DFT results

With LDA, we obtain for Ga4PSb3 (Amm2) an average volume per atom of 25.6 Å³ per atom.
With PBE+D3(BJ), we obtain for a sheet of ScSbSe₂Te (R3m) (3 layers) an energy of cleavage of 0.80 J/m².